Calculated properties

With r2SCAN+rVV10, we obtain for TlRhBr6 in C2/m, #12 a heat of formation of -0.50 eV atom⁻¹.